We ran rev-vdW-DF2 on HfCu (space group P4/nmm, #129) and found that its formation energy from the elements is -0.17 eV per atom. When Nb3C2 (space group P-3m1) is calculated with r2SCAN+rVV10, the formation energy from the elements is -0.60 eV per atom. When Ca3Al2O6 (tricalcium aluminate) (space group R-3m, #166) is calculated with HSE, the formation energy from the elements is -3.02 eV per atom. In experiments on Ca3Al2O6 (Pa-3), the formation enthalpy is -3587.8 kJ/mol (298.15 K). When CaCuSeF (space group P4/nmm, #129) is calculated with r2SCAN+rVV10, the formation energy from the elements is -2.25 eV per atom. We ran HSE06+D3 on WS2 (tungsten disulfide) (space group R3m, #160) and found that its formation energy from the elements is -0.91 eV per atom. Experimentally, WS2 (C7, P63/mmc) has a formation enthalpy of -259.4 kJ/mol (298.15 K). We ran r²SCAN on Nb2Te2Se (space group C2/m) and found that its formation energy from the elements is -0.69 eV per atom. When Hf2TiN3 (space group P-3m1, #164) is calculated with r²SCAN, the formation energy from the elements is -1.88 eV per atom. We ran r²SCAN on TaNbO2N2 (space group C2/m) and found that its formation energy from the elements is -2.04 eV per atom. When wurtzite magnesium telluride (space group P6_3mc, #186) is calculated with HSE06+D3, the formation energy from the elements is -0.97 eV per atom. Experimentally, it has a formation enthalpy of -209.2 kJ/mol (wurtzite, 298 K). When V2AlB6 (space group P6/mmm, #191) is calculated with GGA-PBEsol, the formation energy from the elements is -0.52 eV per atom. We ran vdW-DF3-opt2 on rucklidgeite (PbBi2Te4) and found that its formation energy from the elements is -0.27 eV per atom. Experiment gives it a formation enthalpy of -168.5 kJ/mol (298 K). We ran r²SCAN on CaCu5-type YCu5 and found that its formation energy from the elements is -0.20 eV per atom. We ran r2SCAN+rVV10 on Ba5La3Te8 (space group R-3m, #166) and found that its formation energy from the elements is -1.98 eV per atom. When CuSbS (space group Pnma, #62) is calculated with r²SCAN, the formation energy from the elements is -0.20 eV per atom. When NaAl6Sb7Te8Cl24 (space group P1, #1) is calculated with r2SCAN+rVV10, the formation energy from the elements is -1.26 eV per atom. We ran r²SCAN on Pr2Pd3Ge5 (space group Ibam, #72) and found that its formation energy from the elements is -0.78 eV per atom. When LiV2F7 (space group C2/c, #15) is calculated with r²SCAN, the formation energy from the elements is -3.29 eV per atom. We ran r²SCAN on CoOs3 (space group Pmmm, #47) and found that its formation energy from the elements is 0.47 eV per atom. When Sm9Ga4 (space group I4/m) is calculated with r²SCAN, the formation energy from the elements is -0.47 eV per atom. When HoMoN2 (space group Pnma, #62) is calculated with r²SCAN, the formation energy from the elements is -1.37 eV per atom. When BaY2Se4 (space group Pnma, #62) is calculated with r²SCAN, the formation energy from the elements is -2.31 eV per atom. When Sc2GeSe (space group Cmcm, #63) is calculated with r²SCAN, the formation energy from the elements is -1.39 eV per atom. When Ag2CdSnSeS3 (space group Cm, #8) is calculated with HSE06+D3, the formation energy from the elements is -0.41 eV per atom. We ran r2SCAN+rVV10 on Mg4Rh7P6 (space group Im-3m) and found that its formation energy from the elements is -0.84 eV per atom.